Within HSE06 ΔSCF on r2SCAN+rVV10 geometries, a C atom (in C4H13HfN2O; bonded to 3 H and N; one of 4 alike) of the adsorbed product of the step O-Hf(NMe2)3* + H2O → O-Hf(NMe2)2(OH)* + HNMe2 (earlier: Hf(NMe2)4 binds at O-H and loses NMe2 as HNMe2) on (-111)-oriented monoclinic ZrO2 after surface hydroxylation (4.5 × 10¹⁴ OH/cm² in bridging sites) (coverage = 0.75/nm2) (remark: its lab check passed, but had no case like this; the product may have lower forms) is found to have a core-level C 1s binding energy (from the vacuum level of the adsorbate-free surface, calibrated to one measured line) of 290.10 eV.

Within r2SCAN ΔSCF on r2SCAN+rVV10 geometries, a C atom (in C2H5Zn; bonded to 2 H, C and Zn) of the adsorbed product of the step ZnEt2 → ZnEt* + Et* on bare Pd(111) (coverage 0.95 per nm²) (remark: its lab check passed, but had no case like this; the product may have lower forms) is found to have a core-level C 1s binding energy (from the Fermi level, calibrated to one measured line) of 282.86 eV.

Within PBEsol ΔSCF on r2SCAN+rVV10 geometries, a C atom (bonded to H and 2 C) of intact adsorbed HfCp(NMe2)3 on bare Ir(111) slab (coverage = 0.98/nm2) (remark: its lab check passed, but had no case like this; partly dissociated, with a bond stretched by over 18%) is found to have a core-level C 1s binding energy (from the Fermi level, calibrated to one measured line) of 283.87 eV.

Within r2SCAN ΔSCF on r2SCAN+rVV10 geometries, a C atom (bonded to 3 H and N; one of 4 alike) of intact adsorbed W(NtBu)2(NMe2)2 on bare Cu(111) (coverage 0.67 per nm²) (remark: its lab check passed, but had no case like this) is found to have a core-level C 1s binding energy (from the Fermi level, calibrated to one measured line) of 285.48 eV.

A C atom (bonded to O, and to Si of the surface) of intact adsorbed CO on clean Si0.5Ge0.5(100)-p(2×2) with buckled dimers (coverage = 0.82/nm2) was studied in r2SCAN ΔSCF on r2SCAN+rVV10 geometries (remark: one random arrangement of the alloy; less sure, as electrons probably drifted into a level that the hole pulls down), where its core-level C 1s binding energy (from the vacuum level of the adsorbate-free surface, calibrated to one measured line) equals 291.58 eV.

A C atom (in C2F3; bonded to 2 F and C, and to Si of the surface) of reacted hexafluorobutadiene (split into C2F3 (on N and Si), C2F2 (on N and Si) and F (on Si)) on clean (0001) surface of β-Si3N4 (coverage = 0.67/nm2) was studied in HSE06 ΔSCF on r2SCAN+rVV10 geometries (remark: its lab check passed, but had no case like this; the surface is metastable, as it has a lower form; other products may be lower; less sure, as electrons probably drifted into a level that the hole pulls down), where its core-level C 1s binding energy (from the vacuum level of the adsorbate-free surface, calibrated to one measured line) equals 294.84 eV.

A C atom (in C8H13Pt; bonded to H and 2 C; one of 2 alike) of reacted Pt(MeCp)Me3 (split into C8H13Pt (on Ga and N) and CH3 (on Ga)) on clean GaN(10-10) slab (coverage = 1.01/nm2) was studied in HSE06 ΔSCF on r2SCAN+rVV10 geometries (remark: its lab check passed, but had no case like this; other products may be lower), where its core-level C 1s binding energy (from the vacuum level of the adsorbate-free surface, calibrated to one measured line) equals 289.87 eV.

A C atom (in a molecule with no bond to the surface; bonded to 3 H and C; 2.2 Å above the adsorbate-free surface's top heavy atom) of intact adsorbed Hf(MeCp)2Me(OMe) on α-cristobalite SiO2(101) with 2.4 OSiMe3 and 2.4 OH per nm² (coverage 0.61 per nm²) was studied in PBEsol ΔSCF on r2SCAN+rVV10 geometries (remark: its lab check passed, but had no case like this; one of several forms of this termination), where its core-level C 1s binding energy (from the vacuum level of the adsorbate-free surface, calibrated to one measured line) equals 289.64 eV.

Within r2SCAN ΔSCF on r2SCAN+rVV10 geometries, a C atom (in C2H5Ga; bonded to 2 H, C and Ga) of reacted GaEt3 (split into C2H5Ga (on Pt) and 2 × C2H5 (on Pt)) on bare Pt(111) (coverage 0.94 per nm²) (remark: its lab check passed, but had no case like this; other products may be lower) is found to have a core-level C 1s binding energy (from the Fermi level, calibrated to one measured line) of 283.69 eV.

Within HSE06 ΔSCF on r2SCAN+rVV10 geometries, a C atom (bonded to 2 F and C, and to Hf of the surface) of intact adsorbed hexafluorobutadiene on clean monoclinic HfO2(-111) surface (coverage = 0.76/nm2) (remark: its lab check passed, but had no case like this; at best metastable, as a reacted form is lower) is found to have a core-level C 1s binding energy (from the vacuum level of the adsorbate-free surface, calibrated to one measured line) of 293.43 eV.

A C atom (bonded to H, 2 C and Mg, and to Mo of the surface; one of 2 alike) of intact adsorbed MgCp2 on bare Mo(110) slab (coverage = 0.89/nm2) was studied in r2SCAN ΔSCF on r2SCAN+rVV10 geometries (remark: its lab check passed, but had no case like this; partly dissociated, with a bond stretched by over 18%), where its core-level C 1s binding energy (from the Fermi level, calibrated to one measured line) equals 284.27 eV.

Within PBEsol ΔSCF on r2SCAN+rVV10 geometries, a C atom (in a molecule with no bond to the surface; bonded to 3 H and Hf; one of 2 alike) of intact adsorbed HfCp2Me2 on am-Al2O3 with a surface OH concentration of 7.2 per nm² (coverage = 0.90/nm2) (remark: its lab check passed, but had no case like this; one small patch, and a learned potential made the glass; the surface is metastable, as it has a lower form) is found to have a core-level C 1s binding energy (from the vacuum level of the adsorbate-free surface, calibrated to one measured line) of 287.90 eV.

A C atom (in C5HF6O2; bonded to H and 2 C, and to 2 Ta of the surface) of reacted hexafluoroacetylacetone (enol) (split into C5HF6O2 (on Ta) and H (on Ta)) on bare θ-TaN(0001), ending in Ta (coverage = 1.12/nm2) was studied in PBEsol ΔSCF on r2SCAN+rVV10 geometries (remark: its lab check passed, but had no case like this; the surface is metastable, as it has a lower form; other products may be lower), where its core-level C 1s binding energy (from the Fermi level, calibrated to one measured line) equals 284.83 eV.

Within r2SCAN ΔSCF on r2SCAN+rVV10 geometries, a C atom (in C6H17N2OZr; bonded to 3 H and C; one of 2 alike) of the adsorbed product of the step O-Zr(NEtMe)3* + H2O → O-Zr(NEtMe)2(OH)* + HNEtMe (earlier: Zr(NEtMe)4 binds at O-H and loses NEtMe as HNEtMe) on hydroxyl-terminated hexagonal La2O3(0001) with a surface OH density of 10.0 nm⁻² (coverage = 0.83/nm2) (remark: its lab check passed, but had no case like this; one of several forms of this termination; the surface is metastable, as it has a lower form; the product may have lower forms; a little less sure, as it converged slowly) is found to have a core-level C 1s binding energy (from the vacuum level of the adsorbate-free surface, calibrated to one measured line) of 288.93 eV.

Within PBEsol ΔSCF on r2SCAN+rVV10 geometries, a C atom (bonded to 3 H and C; one of 6 alike) of intact adsorbed W(NtBu)2(NMe2)2 on bare MgO(100) (coverage 0.57 per nm²) (remark: its lab check passed, but had no case like this) is found to have a core-level C 1s binding energy (from the vacuum level of the adsorbate-free surface, calibrated to one measured line) of 289.23 eV.

Within RPBE ΔSCF on r2SCAN+rVV10 geometries, a C atom (bonded to 3 H and C; C-C 1.50 Å; one of 2 alike) of intact adsorbed (3-aminopropyl)triethoxysilane on bare Ru(0001) (coverage 0.63 per nm²) (remark: its lab check passed, but had no case like this) is found to have a core-level C 1s binding energy (from the Fermi level, calibrated to one measured line) of 285.09 eV.

Within r2SCAN ΔSCF on r2SCAN+rVV10 geometries, a C atom (in C3CoO3; bonded to O and Co, and to Ti of the surface; one of 2 alike) of reacted Co(CO)3(NO) (split into C3CoO3 (on Si and Ti), N (on Si and Ti) and O (on Si and Ti)) on clean C54-TiSi2(001) (coverage = 0.64/nm2) (remark: its lab check passed, but had no case like this; the thin slab distorts; the surface is metastable, as it has a lower form; other products may be lower) is found to have a core-level C 1s binding energy (from the Fermi level, calibrated to one measured line) of 286.22 eV.

A C atom (in C8H13Pt; bonded to H, 2 C and Pt; one of 4 alike) of reacted Pt(MeCp)Me3 (split into C8H13Pt (on Ge) and CH3 (on Ge)) on clean Ge(100)-p(2×2) with buckled dimers (coverage = 0.78/nm2) was studied in PBEsol ΔSCF on r2SCAN+rVV10 geometries (remark: its lab check passed, but had no case like this; other products may be lower), where its core-level C 1s binding energy (from the vacuum level of the adsorbate-free surface, calibrated to one measured line) equals 289.41 eV.

A surface C atom (bonded to H and 3 C; 0.1 Å above the adsorbate-free surface's top heavy atom) beside reacted SiH4 (split into SiH3 (on C) and H (on C)) on (2×1)-reconstructed bare diamond(100) surface with unbuckled dimers (coverage = 0.99/nm2) was studied in HSE06 ΔSCF on r2SCAN+rVV10 geometries (remark: its lab check passed, but had no case like this; other products may be lower), where its core-level C 1s binding energy (from the vacuum level of the adsorbate-free surface, calibrated to one measured line) equals 290.58 eV and its core-level C 1s binding-energy shift (relative to the substrate's own line) equals -0.42 eV.

A C atom (in C9H21O3Ti; bonded to H, O and 2 C; C-O 1.43 Å, C-C 1.52 Å) of the adsorbed product of the step O-H* + Ti(OiPr)4 → O-Ti(OiPr)3* + iPrOH on hydroxyl-covered wurtzite-type ZnO(0001) bearing 5.6 bridge-bonded OH groups per square nanometer (coverage = 0.92/nm2) was studied in r2SCAN ΔSCF on r2SCAN+rVV10 geometries (remark: its lab check passed, but had no case like this; the slab has an unscreened polarization field; the slab's own field lowers the top's lines by roughly 0.2 eV against the substrate's; the product may have lower forms), where its core-level C 1s binding energy (from the vacuum level of the adsorbate-free surface, calibrated to one measured line) equals 289.43 eV.

A C atom (bonded to 3 H and Si; one of 3 alike) of intact adsorbed SiMe3(NMe2) on clean In0.5Ga0.5As(110) slab (coverage = 0.69/nm2) was studied in HSE06 ΔSCF on r2SCAN+rVV10 geometries (remark: its lab check passed, but had no case like this; the alloy is an ordered stand-in), where its core-level C 1s binding energy (from the vacuum level of the adsorbate-free surface, calibrated to one measured line) equals 289.48 eV.

Within r2SCAN ΔSCF on r2SCAN+rVV10 geometries, a C atom (in C7H12NOZr; bonded to H, 2 C and Zr; one of 5 alike) of the adsorbed product of the step O-Zr(C5H5)(NMe2)2* + H2O → O-Zr(C5H5)(NMe2)(OH)* + HNMe2 (earlier: ZrCp(NMe2)3 binds at O-H and loses NMe2 as HNMe2) on am-InGaZnO4 with a surface OH concentration of 6.9 per nm² (coverage = 0.86/nm2) (remark: its lab check passed, but had no case like this; one small patch, and a learned potential made the glass; the surface is metastable, as it has a lower form; the product may have lower forms) is found to have a core-level C 1s binding energy (from the vacuum level of the adsorbate-free surface, calibrated to one measured line) of 289.15 eV.

A C atom (bonded to 3 H and C; C-C 1.55 Å) of intact adsorbed ZnEt2 on AlN(0001) with 3/4 ML of F (1 ML = one per top-layer Al atom) (coverage = 1.00/nm2) was studied in PBEsol ΔSCF on r2SCAN+rVV10 geometries (remark: its lab check passed, but had no case like this; the slab has an unscreened polarization field; the slab's own field lowers the top's lines by roughly 0.55 eV against the substrate's; at best metastable, as a reacted form is lower; a bond of the surface opens), where its core-level C 1s binding energy (from the vacuum level of the adsorbate-free surface, calibrated to one measured line) equals 291.40 eV.

Within PBEsol ΔSCF on r2SCAN+rVV10 geometries, a C atom (in C5H5; bonded to H and 2 C, and to Rh of the surface; one of 5 alike) of reacted RuCp2 (split into C5H5Ru (on Rh) and C5H5 (on Rh)) on bare Rh(111) (coverage 1.01 per nm²) (remark: its lab check passed, but had no case like this; other products may be lower) is found to have a core-level C 1s binding energy (from the Fermi level, calibrated to one measured line) of 284.28 eV.

Within r2SCAN ΔSCF on r2SCAN+rVV10 geometries, a C atom (in C2H5; bonded to 2 H and C, and to O of the surface) of reacted GaEt3 (split into C4H10Ga (on O) and C2H5CuO (with CuO from the slab, with no bond to the surface)) on bare Cu2O(111) (coverage 0.81 per nm²) (remark: its lab check passed, but had no case like this; another termination may be more stable; the surface is metastable, as it has a lower form; includes a rearrangement of the slab; other products may be lower) is found to have a core-level C 1s binding energy (from the vacuum level of the adsorbate-free surface, calibrated to one measured line) of 290.99 eV.

Within RPBE ΔSCF on r2SCAN+rVV10 geometries, a C atom (in C5H5Co; bonded to H, 2 C and Co; one of 5 alike) of the adsorbed product of the step Co(C5H5)(CO)* → Co(C5H5)* + CO* (earlier: CoCp(CO)2 dissociates at its bond to CO) on bare Co(0001) slab (coverage = 1.19/nm2) (remark: its lab check passed, but had no case like this; the product may have lower forms) is found to have a core-level C 1s binding energy (from the Fermi level, calibrated to one measured line) of 283.90 eV.

Within RPBE ΔSCF on r2SCAN+rVV10 geometries, a C atom (bonded to 3 H and N; one of 2 alike) of intact adsorbed SiH3(NMe2) on clean CoSi2(111) surface with Si–Co–Si trilayer termination (coverage = 0.91/nm2) (remark: its lab check passed, but had no case like this; at best metastable, as a reacted form is lower) is found to have a core-level C 1s binding energy (from the Fermi level, calibrated to one measured line) of 285.78 eV.

A C atom (bonded to H, 2 C and Ru; one of 5 alike) of intact adsorbed RuCpEt(CO)2 on clean TiN(100) slab (coverage = 0.86/nm2) was studied in PBEsol ΔSCF on r2SCAN+rVV10 geometries (remark: its lab check passed, but had no case like this; the hole is probably overscreened in this small cell; a charge-transfer final state, so the main line may lie higher), where its core-level C 1s binding energy (from the Fermi level, calibrated to one measured line) equals 285.58 eV.

A C atom (in C4F6; bonded to F and 2 C; one of 2 alike) of reacted hexafluorobutadiene (rearranged) on bare anatase-phase TiO2 (101) substrate (coverage = 0.86/nm2) was studied in r2SCAN ΔSCF on r2SCAN+rVV10 geometries (remark: its lab check passed, but had no case like this; other products may be lower), where its core-level C 1s binding energy (from the vacuum level of the adsorbate-free surface, calibrated to one measured line) equals 294.16 eV.

A C atom (in C4H10Al; bonded to 2 H, C and Al; one of 2 alike) of reacted AlEt3 (split into C4H10AlF (with F from the slab, on F) and C2H5 (on Si)) on Si(100)-(2×1) with two F atoms per dimer, one at each end (coverage = 0.85/nm2) was studied in r2SCAN ΔSCF on r2SCAN+rVV10 geometries (remark: its lab check passed, but had no case like this; other products may be lower), where its core-level C 1s binding energy (from the vacuum level of the adsorbate-free surface, calibrated to one measured line) equals 288.93 eV.